Computed values

formula & space group & system & method & remark & result \\
\hline
rhombohedral BiInSe$_{2}$ (11$\bar{2}$0) & R3m & 6.3 Å thick & optB86b-vdW & doubtful: it includes the strain energy of another functional's geometry & γ$_{surf}$ 0.52 J/m^2 \\
triclinic AgK$_{4}$Li$_{3}$S$_{8}$Ti$_{2}$ & P1 & - & DFT-HSE06 & doubtful: it includes the strain energy of another functional's geometry & mixing enthalpy with respect to P1 K$_{2}$Ag$_{2}$TiS$_{4}$ and P1 K$_{2}$Li$_{2}$TiS$_{4}$ 2.320 meV per atom \\